DFT results

Si0.96875Ge0.03125/Si0.25Ge0.75 on Si0.75Ge0.25(001) was studied in HSE06 + spin-orbit coupling, where its conduction band offset Ec(Si0.25Ge0.75) − Ec(Si0.96875Ge0.03125) equals 0.405 eV, its valence band offset Ev(Si0.96875Ge0.03125) − Ev(Si0.25Ge0.75) equals -0.648 eV, its computed bandgap of Si0.96875Ge0.03125 equals 0.970 eV and its computed bandgap of Si0.25Ge0.75 equals 0.728 eV.

Ca2YNbO6 (P21/c) was studied in DFT-r2SCAN, where its shear elastic modulus equals 81 GPa and its Young's modulus (Y) equals 206 GPa.

tetragonal cadmium tin phosphide (110) covered by cubic germanium (110) was studied in r2SCAN+rVV10, where its ideal work of separation (W_sep) equals 1.95 J m⁻², its minimum interfacial distance equals 2.34 angstrom and its interfacial dipole shift equals 0.0794 eV.

cubic gallium arsenide (111)A covered by face-centered cubic aluminum (110), coincidence cell 4 was studied in r2SCAN+rVV10, where its minimum interfacial distance equals 2.48 angstrom and its interfacial dipole shift equals -0.737 eV.

the lead metastannate–Sr0.5Ba0.5HfO3 heterointerface, strained to PbSnO3 (001) was studied in a dielectric-dependent hybrid + spin-orbit coupling, where its valence band offset Ev(PbSnO3) − Ev(Ba0.5Sr0.5HfO3) equals 0.965 eV, its computed bandgap of PbSnO3 equals 3.00 eV and its computed bandgap of Sr0.5Ba0.5HfO3 equals 6.01 eV.

a film of a-Al0.5In0.5O0.91N0.39 on gallium nitride was studied in r2SCAN with hybrid band edges (remark: a learned potential made the glass), where its hole barrier height equals 0.0930 eV.

F-43m ZnTe(111)A on P63/mmc MoS2(0001), fit 2 was studied in r2SCAN+rVV10 with HSE06 band edges, where its valence band offset Ev(ZnTe) − Ev(MoS2) equals 0.910 eV and its conduction band offset Ec(ZnTe) − Ec(MoS2) equals 1.50 eV.

Fm-3m PrH2(111) on P4/mmm FePt(001) was studied in r2SCAN+rVV10, where its ideal work of separation (W_sep) equals 2.12 J m⁻², its minimum interfacial distance equals 1.77 angstrom and its junction contact potential equals -1.66 eV.